First-principles data

SOGGA run on CuZn15 (P-6m2), neutral Zn vacancy (site 3 of 5), 48-atom cell, Zn-rich (remark: doubtful: it includes the strain energy of another functional's geometry) finished: energy of formation = 0.43 eV
DFT (PBEsol) run on Cu3AsS4 (P-43m), neutral Cu vacancy, 32-atom cell, from the pure elements finished: energy of formation = 0.89 eV
r2SCAN meta-GGA run on Ge1 S5 Sr4 (I4), neutral S-site vacancy (V_S) (6-fold site), 40-atom simulation cell, with respect to the elemental phases finished: energy of formation = 4.40 eV
BLYP run on Au8 Ca1 Pd4 (C2/m), neutral Au-site vacancy (V_Au) (10-fold site), 26-atom simulation cell, with respect to the elemental phases (remark: doubtful: it includes the strain energy of another functional's geometry) finished: energy of formation = 0.21 eV
OFR2 run on C1 Hf6 N5 (P2/m), neutral O at an interstitial site (Oᵢ), 24-atom simulation cell, with respect to the elemental phases (remark: doubtful: it includes the strain energy of another functional's geometry) finished: energy of formation = -0.57 eV
HSE06 hybrid DFT run on ordered Cd₀.₅Hg₀.₅Se₀.₂₅Te₀.₇₅ (Amm2), neutral Te-on-Cd antisite (Te_Cd) (next to 2 Se and 2 Te), 32-atom simulation cell, with respect to the elemental phases (remark: doubtful: it includes the strain energy of another functional's geometry) finished: energy of formation = 2.88 eV
r2SCAN meta-GGA run on Lu1 O6 Sc2 Y1 (R3), neutral O-site vacancy (V_O) (site 2 of 2), 40-atom simulation cell, with respect to the elemental phases finished: energy of formation = 7.10 eV
PET-OMAD-S (machine-learned potential) run on La1 Rh1 Sn3 (I4mm), neutral B at an interstitial site (Bᵢ), 25-atom simulation cell, with respect to the elemental phases finished: energy of formation = 1.56 eV
PET-MAD-S 1.6 (machine-learned potential) run on Cu4 In1 La1 (F-43m), neutral Cu-site vacancy (V_Cu), 24-atom simulation cell, with respect to the elemental phases finished: energy of formation = 0.83 eV
HSE06 hybrid DFT run on C5 Ge1 Si6 (Pm), neutral C-site vacancy (V_C) (site 4 of 5), 24-atom simulation cell, with respect to the elemental phases (remark: doubtful: it includes the strain energy of another functional's geometry) finished: energy of formation = 3.29 eV
HSE06 hybrid DFT run on Ir1 O5 Ti2 (C2/m), neutral Ti-site vacancy (V_Ti) (site 2 of 2), 48-atom simulation cell, with respect to the elemental phases (remark: doubtful: it includes the strain energy of another functional's geometry) finished: energy of formation = 1.55 eV
PET-OMat-S (machine-learned potential) run on NaSr4B3N6 (Im-3m), neutral N vacancy, 28-atom cell, from the pure elements finished: energy of formation = 3.10 eV
TM run on Ag3 Au3 In2 (P3m1), neutral Ag-on-In antisite (Ag_In) (next to 3 Ag and 6 In), 32-atom simulation cell, with respect to the elemental phases (remark: doubtful: it includes the strain energy of another functional's geometry) finished: energy of formation = -0.28 eV
DFT (PBEsol) run on Fe2Pt3Ni3 (Pmmm), neutral H interstitial, 32-atom cell, from the pure elements finished: energy of formation = 0.25 eV
DFT (PBEsol) run on Cd6 S7 Zn1 (I-4m2), neutral Zn-on-Cd antisite (Zn_Cd) (site 1 of 3), 28-atom simulation cell, with respect to the elemental phases finished: energy of formation = -0.28 eV
PET-OMat-S (machine-learned potential) run on Nb1 Rh5 Si1 (P4/mmm), neutral Rh-on-Nb antisite (Rh_Nb), 28-atom simulation cell, with respect to the elemental phases finished: energy of formation = 2.18 eV